Simulation summary

Hg2ZnTe3 (I-4m2) | Stillinger-Weber (force field) | Hill-averaged shear modulus G_H: 15.85 GPa | E_Hill: 42.62 GPa | elastic stiffness coefficient c11: 72.33 GPa | elastic stiffness coefficient c12: 29.74 GPa | elastic stiffness coefficient c13: 36.44 GPa | elastic stiffness coefficient c33: 61.08 GPa
tetragonal Fe-Co-Pt-Ni compound FeCoPtNi (#119) | PET-OMat-S (machine-learned potential) | Hill-averaged shear modulus G_H: 81.88 GPa | E_Hill: 204.5 GPa | elastic stiffness coefficient c11: 191.6 GPa | elastic stiffness coefficient c12: 100.7 GPa | elastic stiffness coefficient c13: 107.4 GPa | elastic stiffness coefficient c33: 210.3 GPa
tetragonal BaAgCuSb₂ (barium silver copper antimonide) (#129) | PET-OMat-S (machine-learned potential) | Hill-averaged shear modulus G_H: 22.54 GPa | E_Hill: 59.27 GPa | elastic stiffness coefficient c11: 80.63 GPa | elastic stiffness coefficient c12: 39.83 GPa | elastic stiffness coefficient c13: 40.41 GPa | elastic stiffness coefficient c33: 77.91 GPa
monoclinic WInO₄ (tungsten indium oxide) (#12) | PET-OMat-S (machine-learned potential) (remark: doubtful: it relaxed to a cell whose proportions differ from the given one's by over 8%) | Hill-averaged shear modulus G_H: 76.02 GPa | E_Hill: 200.2 GPa | frequency of the highest optical mode at Γ in the computed cell: 770.6 cm-1 | Hill-averaged Poisson ratio: 0.316 | longitudinal wave velocity of the polycrystalline aggregate: 5.981 km/s | transverse elastic wave velocity in the polycrystal: 3.100 km/s